Computed values

- Mg2GaPN4 [Pmn21]: r²SCAN+rVV10 shear modulus 89 GPa, Young's modulus 229 GPa
- ordered MgSe0.5S0.5 [P3m1]: r²SCAN+rVV10 shear modulus 18 GPa, Young's modulus 49 GPa
- Ba3H5I [Cmcm]: r²SCAN+rVV10 shear modulus 19 GPa, Young's modulus 47 GPa
- Mg2Si5N8 [P21]: DFT (r2SCAN) shear modulus 98 GPa, Young's modulus 236 GPa
- α-Sr2Cu(BO3)2: DFT (r2SCAN) shear modulus 33 GPa, Young's modulus 88 GPa
- MoPt2-type WPt2: DFT (r2SCAN) shear modulus 149 GPa, Young's modulus 386 GPa
- NiOsSb4 [C2/m]: r²SCAN+rVV10 shear modulus 58 GPa, Young's modulus 149 GPa
- BaSe2S [P-421m]: r²SCAN+rVV10 shear modulus 22 GPa, Young's modulus 54 GPa
- Ti6NbRh5 [Immm]: DFT (r2SCAN) shear modulus 69 GPa, Young's modulus 186 GPa
- LaTa3O9 [Pnma]: DFT (r2SCAN) shear modulus 104 GPa, Young's modulus 263 GPa
- Zr3SiC [Cmcm]: DFT (r2SCAN) shear modulus 97 GPa, Young's modulus 241 GPa
- C5H9ON [P21/c]: r²SCAN+rVV10 shear modulus 7 GPa, Young's modulus 19 GPa